First-principles data

formula & symmetry & system & method & remark & result \\
\hline
trigonal PtSeTe & P3m1, #156 & - & AM05 & - & density of states within about 0.4 eV of the Fermi level 0.337 states/eV per atom \\
orthorhombic MgSiP2(010) surface & Pna2_1, #33 & 12.1 Å thick layer & GGA-PBEsol & - & ionization potential 5.63 eV \\
monoclinic ordered W0.5Mo0.5Te2 & Cm, #8 & free-standing 2D crystal, 2 ML & RPBE & doubtful & electron affinity 3.57 eV \\
trigonal MgBeO2(11-20) surface & P3m1, #156 & 4.5 Å thick layer & GGA-PBEsol & - & electron affinity 2.15 eV \\